Calculated properties

monoclinic HfO2(001) on amorphous SiO2, Hf atom (bonded to 5 O at 1.92 to 2.18 Å; 2.2 Å from the defect's centre; 1.2 Å into the monoclinic HfO2 from the interface) at an O vacancy (charge +2; 0.7 Å into the monoclinic HfO2 from the interface) in a stack by r2SCAN ΔSCF on HSE06 geometries (remark: atoms' shifts narrowly missed their lab check; one small model of the interface; the frozen core made Hf's shifts 21% too large in test molecules) -> Hf 4f core-level shift relative to the same atom in the defect-free structure 1.28 eV
monoclinic HfO<sub>2</sub>, defect pair of a C-on-O substitution and a La-on-Hf substitution (C<sub>O</sub>–La<sub>Hf</sub>), charge -1, on the O site with 4 Hf at 2.14 to 2.25 Å, atom: Hf with 6 O at 2.02 to 2.38 Å and 1 C at 2.09 Å, 2.1 Å from the defect by PBEsol ΔSCF on r2SCAN geometries (remark: such values missed their lab check, which had only other elements; the frozen core may make Hf's shifts 10 to 20% too large) -> Hf 4f core-level shift (CLS) referenced to the ideal bulk crystal -1.09 eV